DFT results

amorphous InGaZnO4 of low density (5.24 g/cm³), Ga atom (bonded to 4 O at 1.81 to 1.88 Å), defect-free, quenched sample 8 by r²SCAN (remark: such values missed their lab check; a learned potential made the glass) → ⁷¹Ga C_Q 16.1 MHz, electric-field-gradient (EFG) asymmetry η 0.40
amorphous SiO2 surface with an OH density of 4.1 nm⁻², reaction O-H* + HfCp2Cl2 → O-Hf(C5H5)2Cl* + HCl (HfCp2Cl2 = dichlorobis(cyclopentadienyl)hafnium) at a full inhibitor layer of acetic acid (bound by AcOH + OH* → C2H3O2* + H2O; 3.4 per nm²), less one molecule per cell,, 1.45 nm² cell by rev-vdW-DF2//r2SCAN+rVV10 (remark: not checked against measurements; one patch of a glass that a learned potential made; the slab has a lower form) → energy of the adsorbed products relative to the separated reactants 0.16 eV